Calculated properties

Cu3NiNb2Ti2 (Pmm2, no. 25) | DFT-PBEsol (remark: doubtful: the cell and its end members may not have kept one structure) | ΔE_mix vs. Pmm2 Ti4NiCu3 and Pmm2 Nb4NiCu3 -11.39 meV atom⁻¹